Calculated properties

formula; symmetry; functional; average distance from the I site to its 3 nearest neighbors [angstrom]
AlNbAs2I2; P2/m; r2SCAN+D3(BJ); 2.930